{"compound": "CH3C(O)NC(ads) on Ru(10-15)", "method": "rev-vdW-DF2", "C-O bond length within the adsorbate [Å]": 1.30}
{"compound": "MoCpN(CO)2 adsorbed on Mo(110)", "method": "rev-vdW-DF2", "C-O bond length within the adsorbate [Å]": 1.36, "Mo-N bond length within the adsorbate [Å]": 1.99}